First-principles data

Formula & Symmetry & Functional & Result \\
\hline
orthorhombic BiK2Li4Sb & Pmm2, No. 25 & r2SCAN+SOC & r2SCAN gap with the coupling 0.91 eV \\
monoclinic Nb2O6Sb & C2/c, No. 15 & r²SCAN & mean Bader basin volume (Nb) 9.7 Å³; mean Bader basin volume (Sb) 19.0 Å³; mean Bader basin volume (O) 13.0 Å³ \\
K8TiP4 & Fd-3m & r2SCAN+rVV10 & nearest neighbours (Ti–P) 2.47 Å; nearest neighbours (K–Ti) 3.22 Å; nearest neighbours (K–P) 3.34 Å \\
tetragonal SbScTb & P4/nmm, No. 129 & r2SCAN+rVV10 & net moment without 4f moments 0.31 μB per formula unit; magnetisation without 4f moments 0.048 T; spin polarisation at Fermi level percent without 4f moments 27 \\